| compound | space group | system | theory | remark | result |
|---|---|---|---|---|---|
| tetragonal CuMgSb | I4̄m2, tetragonal | Cu_Sb (q = 0) center, 24-atom simulation cell, -1.5% equibiaxial strain parallel to (001) | DFT (PBE) | - | average DOS within approximately ±0.4 eV of the Fermi level 0.188 states/eV per atom |
| PtNiSi2 | P4mm | neutral Si vacancy (next to 2 Ni, 4 Pt and 4 Si), 32-atom cell | DFT-LDA | - | average DOS within approximately ±0.4 eV of the Fermi level 0.187 states/eV per atom |
| niobium(IV) selenide | - | ultrathin sheet, at an in-plane biaxial strain of +2.4% | GFN1-xTB (tight binding) | - | average DOS within approximately ±0.4 eV of the Fermi level 1.058 states/eV per atom |
| trigonal WTaTiN₃ | P3m1, trigonal | Oᵢ (q = 0) center, 24-atom simulation cell | DFT (r2SCAN) | doubtful: the average over energy may be far from the value at the Fermi level itself, and can even change the other way | average DOS within approximately ±0.4 eV of the Fermi level 0.228 states/eV per atom |
| cubic NbTa₃ | Fm3̄m, cubic | - | DFT (r2SCAN) | - | average DOS within approximately ±0.4 eV of the Fermi level 1.271 states/eV per atom; isotropic shear modulus μ (Hill approximation) 57.42 GPa; E_VRH 156.9 GPa; highest zone-center phonon frequency of the computed cell 187.3 cm^-1; alloy formation energy referenced to the Im3̄m phases of niobium and tantalum 4.777 meV atom⁻¹ |
| monoclinic Al₅Mg | P2/m, monoclinic | - | DFT (PBE) | - | average DOS within approximately ±0.4 eV of the Fermi level 0.385 states/eV per atom |
| tetragonal yttrium nickel borocarbide | I4/mmm, tetragonal | - | r2SCAN+rVV10 | - | average DOS within approximately ±0.4 eV of the Fermi level 0.374 states/eV per atom |
| trigonal PtSTe | P3m1, trigonal | Sb_S center, x_Sb = 11.1% | DFT-LDA | doubtful | average DOS within approximately ±0.4 eV of the Fermi level 0.294 states/eV per atom |
| monoclinic VZr₃Hf₂N₆ | C2, monoclinic | - | DFT (r2SCAN) | - | average DOS within approximately ±0.4 eV of the Fermi level 0.371 states/eV per atom |
| In5AlN2Sb4 | Pm | - | LAK | - | average DOS within approximately ±0.4 eV of the Fermi level 0.133 states/eV per atom |
| orthorhombic PtIrGe₂ (100) | Pmn2₁, orthorhombic | 5.5 Å thick film | rev-vdW-DF2 | - | average DOS within approximately ±0.4 eV of the Fermi level 0.459 states/eV per atom |
| cubic Laves phase Pd₂Sr | Fd3̄m, cubic | Ba_Sr center, x_Ba = 12.5% | rev-vdW-DF2 | - | average DOS within approximately ±0.4 eV of the Fermi level 0.425 states/eV per atom |